We ran r2SCAN meta-GGA on orthorhombic Sn4PtY2 [Amm2, no. 38] and found that its imaginary part of the dielectric constant due to interband transitions at 3 eV is 15 and its imaginary part of the dielectric constant due to interband transitions at 5 eV is 8.7.
We ran r2SCAN meta-GGA on the 193Ir Mössbauer spectrum of tetragonal IrMnTi4 [P4/mmm, no. 123] and found that its Ir isomer shift relative to Ir metal is 1.45 mm/s.
When trigonal TeSe2 [P-3m1, no. 164] is calculated with r2SCAN+rVV10, the stiffness coefficient c11 is 88.3 GPa, the stiffness coefficient c12 is 22.3 GPa, the stiffness coefficient c13 is 15.7 GPa, the stiffness coefficient c33 is 30.4 GPa, the stiffness coefficient c44 is 13.2 GPa and the stiffness coefficient c14 is -7.4 GPa.
We ran r2SCAN+U on monoclinic PuRb3Br7 [Cm, no. 8] and found that its mean Rb Bader volume is 30.5 Å³, its mean Pu Bader volume is 19.2 Å³ and its mean Br Bader volume is 42.7 Å³.